First-principles data

r²SCAN-D4//ωB97X-D3(BJ) predicts that the gas-phase dissociative ionization e⁻ + HfCp(OMe) → Hf(OMe)⁺ + Cp + 2 e⁻ (remark: not checked against measurements) has a thermochemical threshold at 0 K of 10.39 eV.
PBE0-D3(BJ)//ωB97X-D3(BJ) gives ion-pair production in the gas phase (e + Te(NCO)2 → Te(NCO)⁺ + NCO⁻ + e) (remark: not checked against measurements) a thermochemical threshold at 0 K of 7.75 eV.
PBE0-D3(BJ)//ωB97X-D3(BJ) predicts that the electron-attachment-induced cleavage of vapor-phase GaOI into neutral GaI and the atomic oxygen anion (remark: not checked against measurements) has a thermochemical threshold at 0 K of 1.71 eV.
r²SCAN-D4//ωB97X-D3(BJ) predicts that the gas-phase dissociative ionization e⁻ + ZrCl3(NEt2) → ZrCl2(NEt2) + Cl⁺ + 2 e⁻ (remark: not checked against measurements) has a thermochemical threshold at 0 K of 18.07 eV.
B2GP-PLYP-D3(BJ)//ωB97X-D3(BJ) predicts that the gas-phase dissociative ionization e⁻ + Mo(NtBu)(NH2) → Mo(NH2)⁺ + NtBu + 2 e⁻ (remark: not checked against measurements) has a thermochemical threshold at 0 K of 11.74 eV.
ωB97M-V//ωB97X-D3(BJ) predicts that the gas-phase dissociative electron attachment e⁻ + HfCl4(NHMe2) → HfCl3(NHMe2)⁻ + Cl (remark: not checked against measurements) has a thermochemical threshold at 0 K of 4.37 eV.
B2GP-PLYP-D3(BJ)//ωB97X-D3(BJ) gives the gas-phase dissociative electron attachment e⁻ + ZnEt(OtBu) → ZnEt⁻ + OtBu (remark: not checked against measurements) a thermochemical threshold at 0 K of 3.13 eV.
ωB97M-V//ωB97X-D3(BJ) predicts that the gas-phase dissociative electron attachment e⁻ + Al(iBu) → Al⁻ + iBu (remark: not checked against measurements) has a thermochemical threshold at 0 K of 2.55 eV.